Simulation summary

C16H12CuN8 (space group C2/c) / r2SCAN+rVV10 / elastic constant C44: 3.8 GPa / elastic constant C55: 6.9 GPa / elastic constant C66: 3.8 GPa / elastic constant C15: 3.8 GPa / elastic constant C25: 2.1 GPa / elastic constant C35: 2.3 GPa
NbAu3Te4 (space group P-43m) / r2SCAN+rVV10 / electron DOS mass mde: 5.4 m_0 / effective conduction band density of states (300 K): 3.2e+20 cm⁻³ / energy separation between the two lowest conduction bands: 0.11 eV / hole eff. mass: 0.46 m_0 / valence band DOS mass: 0.91 m_0 / effective DOS Nv (T = 300 K): 2.2e+19 cm⁻³
Ga4Au2PtCa (space group R-3m) / r2SCAN / theoretical band gap: 0.00 eV
SrCaCu2Zn2 (space group P-3m1) / r2SCAN / zinc electric field gradient (Vzz): 6.28 ×10²¹ V/m² / EFG asymmetry (Zn): 0.00 / absolute value of eQV_zz/h at the zinc nucleus: 18.5 MHz / highest zero-field quadrupole resonance frequency of the Zn nuclei: 5.56 MHz
SnRbS4 (space group P21/c) / r2SCAN+rVV10 / number of 4p electrons per rubidium atom in filled states: 6.0 / Rb 4p-band center vs. VBM (occupied states): -10.48 eV / number of 5s electrons per tin atom in filled states: 1.2 / Sn 5s-band center vs. VBM (occupied states): -8.04 eV / number of 5p electrons per tin atom in filled states: 2.0 / number of 3p electrons per sulfur atom in filled states: 4.5
Cu2BSe3 (space group Cmc21) / r2SCAN / absolute value of eQV_zz/h at the boron nucleus: 0.538 MHz / highest zero-field quadrupole resonance frequency of the B nuclei: 0.281 MHz
LiLaTiO4 (space group P4/nmm) / r2SCAN / effective mass of holes in the a–b plane: 4.0 m_0 / effective hole mass along the crystallographic c axis: 32 m_0
Y2RuPt3Al4 (space group P-4m2) / r2SCAN / number of 3p electrons per aluminum atom in filled states: 2.2 / Al 3p-band center vs. EF (occupied states): -3.40 eV
GaIrSr3 (space group Pmmn) / r2SCAN / real part of the relative permittivity at 633 nm: -2.9 / ε2 at 633 nm: 9.1
LaHfSbO6 (space group P312) / r2SCAN / electron DOS mass mde: 0.57 m_0 / effective conduction band density of states (300 K): 1.1e+19 cm⁻³ / energy separation between the two lowest conduction bands: 1.54 eV / hole eff. mass: 8.0 m_0 / valence band DOS mass: 20 m_0 / effective DOS Nv (T = 300 K): 2.2e+21 cm⁻³
MgPt2Zn2 (space group P4/mbm) / r2SCAN / intraband plasma frequency: 5.84 eV / rms Fermi velocity ⟨v_F²⟩^(1/2): 9.60 ×10⁵ m/s / product of resistivity and mean free path: 14.5 ×10⁻¹⁶ Ω m² / ħω_p,min: 5.08 eV / max. plasma freq.: 6.19 eV / resistivity scaling figure of merit ρλ for the best axis: 13.3 ×10⁻¹⁶ Ω m²
AuNi4Tm (space group F-43m) / r2SCAN (remark: metallic, and in good metals electrons carry most of the heat) / ratio of bulk modulus to shear modulus: 2.18 / P-wave velocity VP: 4.69 km/s / transverse acoustic velocity: 2.50 km/s / average sound velocity: 2.80 km/s / Debye characteristic temperature: 350 K / minimal lattice thermal conductivity (k_min): 0.95 W/mK